Simulation summary

When B-for-Si substitution at the fluorite CoSi2 Σ3 (112)[1-10] STGB (one solute atom per 1.04 nm²) is calculated with PBEsol (remark: not checked against measurements), the minimum segregation energy over all sites, relative to a substitutional site in bulk CoSi2 (negative if bound) is -0.92 eV.